Computed values

When a slab model of the monoclinic HfO2 (-111) surface (P21/c, free-standing, 6 cation layers) (bare, doped with 1 Nb for Hf and 1 N for O per 44 Å² cell, dopants in the second cation layer) is calculated with PBEsol on r2SCAN+rVV10 geometries (remark: not checked against measurements), the solution energy (taking up monoclinic NbON and giving off monoclinic HfO2) is 0.398 eV per Nb and the change on doping in the vacuum-level step (face near the dopants minus far face) is 0.14 eV.